Simulation summary

Hf2ON2 (space group I4/mmm), Nb on Hf's site / HSE (remark: further charges may be stable) / (+1/0) thermodynamic transition level above the valence band edge 2.52 eV / (+1/0) thermodynamic transition level below the conduction band edge 0.51 eV